| Compound | System | Theory | Remark | Calculated mean energy of the majority-spin Ga s level in the gap (above the valence band edge) [eV] | Calculated bottom of the majority-spin Ga s level in the gap (above the valence band edge) [eV] | Calculated top of the majority-spin Ga s level in the gap (above the valence band edge) [eV] | Filling of the majority-spin Ga s level in the gap [%] | Share on Ga of the majority-spin Ga s level in the gap [%] |
|---|---|---|---|---|---|---|---|---|
| bulk ZnTe (F-43m) in which 1.56% of the zinc sites are occupied by gallium (impurity density 2.8×10²⁰ cm⁻³) | periodically arranged neutral impurities, cell dimensions from r2SCAN+rVV10 for the undoped crystal, no spin-orbit interaction | LAK on r2SCAN geometries | not checked against measurements | 1.60 | 1.37 | 1.66 | 100 | 30 |